When MnRb₂Te₂ [Ibam] (for T = 300 K) is calculated with r²SCAN+rVV10, the lattice thermal conductivity (a) is 0.69 W/(m K), the lattice thermal conductivity (b) is 0.57 W/(m K) and the lattice thermal conductivity (c) is 1.3 W/(m K).
When C₄H₂₀MnN₂O₁₀S₂ [P1̄] is calculated with r²SCAN+U+rVV10 and HSE06, the highest polar longitudinal frequency is 3503 cm-1.